DFT results

| Compound | Space group | System | lab value | Theory | Remark | Result |
|---|---|---|---|---|---|---|
| Be2MgSeS2 | No. 9 | under uniaxial strain of -1.2% in the [001] direction | - | HSE06 | - | distance from Mg to its farthest first-shell neighbor 2.529 Å; mean strain normal to the load axis 0.302 % |
| Li2AgPSe4 | I-42m | - | - | HSE06 | - | calculated energy band gap 2.3 eV |
| stannite copper zinc silicon sulfide | - | - | - | vdW-DF2 | - | lowest zone-centre optic mode frequency (negative when imaginary) 70.55 cm-1 |
| InMoZr2 | No. 123 | - | - | HSE06 | - | density of states within about 0.2 eV of the Fermi energy 0.435 states/eV per atom; average vF 4.651 10⁵ m/s; GH 45.45 GPa; Hill-averaged Young's modulus 121.6 GPa; single-crystal elastic constant C11 217.5 GPa; single-crystal elastic constant C12 90.22 GPa |
| ZrCdK2O4 | No. 82 | - | - | MACE-MPA-0 (machine-learned potential) | doubtful: it relaxed to a cell whose proportions differ from the given one's by over 8% | bulk modulus B0 25 GPa |
| Mn3Nb2Ti | No. 123 | under uniaxial strain of -1% in the [100] direction | - | r2SCAN | - | lowest zone-centre optic mode frequency (negative when imaginary) 102.4 cm-1 |
| SnCdMgSe3 | No. 8 | - | - | HSE06 | - | volume 24 Å3/atom |
| RbCsAg3AuAs2 | Cm | on the lattice of RbCsAg3AuP2 | - | r2SCAN | - | lowest zone-centre optic mode frequency (negative when imaginary) 10.16 cm-1 |
| InY3 | No. 123 | - | - | PBEsol | - | lowest zone-centre optic mode frequency (negative when imaginary) 92.16 cm-1; phonon-limited basal-plane resistivity at room temperature 77.31 μΩ cm; c-axis ρe-ph at room temperature 86.41 μΩ cm; dimensionless electron–phonon coupling λel-ph 0.634; electronic mean free path at room temperature 2.443 nm |
| V4Nb2N3 | No. 5 | - | - | PBEsol | - | E_form -1.0 eV/atom |
| Hg4Cd2Se5S | No. 8 | - | - | AM05 | - | calculated energy band gap 0.0 eV |
| Hf2Si (dihafnium silicide) | No. 194 | - | Hf2Si (tetragonal, I4/mcm): density 11.7 g/cm³ (calculated from lattice constants) | r2SCAN | - | lattice parameter a 4.719 Å; c-axis lattice parameter 5.660 Å; mass per unit volume 11.71 g/cc; average distance from each atom to its closest neighbor 2.760 Å |